DFT results

According to HSEsol, MgCd2WO6 in R3 has a computed Eg (direct) of 3.82 eV, a volumetric mass density of 7.37 g/cc and a signed distance to the hull of all other phases (positive above) of 43 meV per atom. At the r2SCAN level, Sr4FeBe(CN)4 in C2/m shows a formation energy of -0.46 eV atom⁻¹.